Task: estimate the r2SCAN with independent particles and HSE06's gap result for Hf15SiO32 [P1] (gap: HSE06, wavelength: 589, thickness: 500).
Answer: spread of the onset of absorption between polarisations 0.45 eV, absorption coefficient at 589 nm 0.00 per μm, limiting solar efficiency of a film 500 nm thick 0.0 %, electronic permittivity by independent particles 4.19 and Abbe number 49.7

Q: What does r2SCAN+rVV10 with independent particles and HSE06's gap give for AgZn2InTe4 [I-42m] (gap: HSE06, wavelength: 589, thickness: 500)?
A: The spread of the onset of absorption between polarisations is 0.11 eV, the absorption coefficient at 589 nm is 4.83 per μm, the limiting solar efficiency of a film 500 nm thick is 29.0 % and the electronic permittivity by independent particles is 8.20.

Q: What does r2SCAN with independent particles and HSE06's gap give for CaB2C6 [Fmm2] (gap: HSE06, wavelength: 589, thickness: 500)?
A: The spread of the onset of absorption between polarisations is 1.47 eV, the absorption coefficient at 589 nm is 26.93 per μm, the limiting solar efficiency of a film 500 nm thick is 31.6 % and the electronic permittivity by independent particles is 9.22.

Task: estimate the r2SCAN+U with independent particles and HSE06's gap result for scheelite-type barium molybdate (gap: HSE06, wavelength: 589, thickness: 500).
Answer: spread of the onset of absorption between polarisations 0.03 eV, absorption coefficient at 589 nm 0.00 per μm, limiting solar efficiency of a film 500 nm thick 0.0 %, electronic permittivity by independent particles 3.74 and Abbe number 32.9

Q: What does r2SCAN with independent particles and HSE06's gap give for Ba2HBr2F [P4/nmm] (gap: HSE06, wavelength: 589, thickness: 500)?
A: The spread of the onset of absorption between polarisations is 0.64 eV, the absorption coefficient at 589 nm is 0.00 per μm, the limiting solar efficiency of a film 500 nm thick is 0.0 %, the electronic permittivity by independent particles is 3.34 and the Abbe number is 33.7.

Task: estimate the r2SCAN with independent particles and G0W0's gap result for Mg6GeO8 [Fm-3m] (gap: G0W0, wavelength: 150, thickness: 500).
Answer: spread of the onset of absorption between polarisations 0.00 eV, absorption coefficient at 150 nm 12.70 per μm, limiting solar efficiency of a film 500 nm thick 0.0 %, electronic permittivity by independent particles 2.70 and Abbe number 86.4